Calculated properties

monoclinic Ta3W2 [#12] by r2SCAN -> mean W-site bond distance (CN = 8) 2.799 Å
WP2 [C2/m] by r2SCAN -> mean W-site bond distance (CN = 8) 2.530 Å